B-Nb2O5 (C2/c), interstitial Zn
functional: DD-RSH-CAM
remark: a lower state may be missing; this method missed its lab check
(+2/+1) double donor level below the conduction band: 0.56 eV